HSE gives YLaO3 [P3m1] (ε_biax = -1.5% in the (0001) plane) a computed smallest direct gap of 5.994 eV. revPBE0 gives XeF2 [I4/mmm] a computed smallest direct gap of 5.691 eV. HSEsol gives Ga4Al3As3Sb4 [R3m] a computed smallest direct gap of 0.275 eV. GGA-PBEsol predicts that SnHg4Ge3S4 [P3m1] (cell parameters taken from Hg4SnPb3S4) has a computed smallest direct gap of 1.111 eV. GW (G₀W₀@PBEsol) predicts that InAlSb2 [P3m1] (-1.5% biaxial strain in the (0001) plane) has a computed smallest direct gap of 0.953 eV. rVV10 predicts that Lu2S3 [Pnma] has a computed smallest direct gap of 0.757 eV. MS-B86bl gives BeCl2 [I-42d] a computed smallest direct gap of 7.637 eV. MS2 gives AlAuTe2 [I-42d] a computed smallest direct gap of 0.656 eV. GGA-PBEsol gives Al3GaPAs3 [Cm] a computed smallest direct gap of 1.504 eV. GW (G₀W₀@r2SCAN) predicts that LaSCl [Pnma] has a computed smallest direct gap of 3.229 eV. M05 gives InAl2PAs2 [I-4m2] (-2% uniaxial strain along [110]) a computed smallest direct gap of 2.860 eV. In the lab, unstrained In2S3 (β, I41/amd) shows a smallest direct gap of 2.03 eV (300 K, optical). r²SCAN gives In2S3 [R-3c] (-1% biaxial strain in the (11-20) plane) a computed smallest direct gap of 1.286 eV. GGA-PBEsol gives Al2BAs3 [I-4m2] (ε_biax = -0.75% in the (001) plane) a computed smallest direct gap of 0.845 eV. DFT-LDA gives InBa2PO6 [Fm-3m] a computed smallest direct gap of 0.504 eV. r²SCAN gives ordered AlP0.75As0.25 [R3m] (-1.5% biaxial (0001) strain at constant perpendicular cell length) a computed smallest direct gap of 2.553 eV. HSE12+SOC gives Zn2SnMgTe4 [I-4] (cell parameters taken from CdSnZn2Te4) a computed smallest direct gap of 1.917 eV.